Simulation summary

We ran MACE-MPA-0+D3(BJ) (machine-learned potential) on CaCdSn$_{2}$O$_{6}$ in R3 and found that its E$_{form}$ is -2.11 eV atom⁻¹. We ran PBE+D3(BJ) on a 2D sheet of CuSnO$_{2}$ in P4mm (thickness of 3 layers) (remark: doubtful: the k-mesh, or the interpolation on it, may be too coarse) and found that its electron work function is 4.95 eV. We ran r2SCAN on SrBiSbO6 in P312 and found that its E$_{form}$ is -1.78 eV atom⁻¹. We ran PBE+D3(BJ) on a 2D sheet of β-InSe in P6$_{3}$/mmc (layer number N = 1) and found that its avg. NN distance r$_{NN}$ is 2.663 angstrom, its height difference Δz between the highest and lowest atoms is 5.391 angstrom and its a-axis length is 4.027 angstrom. When MgZnSe$_{2}$ in R3m is calculated with LAK, the theoretical min. direct gap is 2.532 eV. When a (0001) film of Ru (about 8 Å thick, with Co for the outermost Ru) is calculated with vdW-DF, the electronic density of states near the Fermi level (within about 0.2 eV) is 1.369 states/eV per atom, the spin polarization near the Fermi level is -34.60 % and the max. atomic spin moment m$_{s}$ is 1.547 Bohr magnetons. When neutral interstitial In (In$_{\mathrm{i}}$) in In$_{2}$Al$_{5}$AsSb$_{6}$ in P1 (28-atom cell, μ$_{i}$ = μ$_{i}$(pure element)) is calculated with PBEsol (remark: doubtful), the energy of formation is 1.92 eV. We ran PBE+D3(BJ) on the (001) surface of SnGe3 in C2/m (7.2 Å film, hydrogen-capped) (remark: doubtful: it includes the strain energy of another functional's geometry) and found that its surface energy referenced to the bulk and molecular H$_{2}$ is 0.786 J m-2. When the (0001) surface of TaGe2 in P6222 (11.2 Å film) is calculated with PBE, the electron work function is 4.28 eV. We ran PBEsol on a (111) slab of cuprite-type Ag$_{2}$O (slab thickness = 8.2 Å) and found that its avg. NN distance r$_{NN}$ is 2.050 angstrom, its height difference between the highest and lowest nuclei in the film is 6.748 angstrom and its smallest interatomic separation is 2.022 angstrom. When a neutral Cu interstitial in ZnSiN2 in P3m1 (36-atom cell) is calculated with LDA, the net spin magnetization integrated over the cell is 1 Bohr magnetons and the max. atomic spin moment m$_{s}$ is 0.301 Bohr magnetons. When the (11-20) surface of Mg2ZnS3 in P-3m1 (9.1 Å film) is calculated with revPBE (remark: doubtful: it includes the strain energy of another functional's geometry), the surface formation energy is 0.65 J m-2.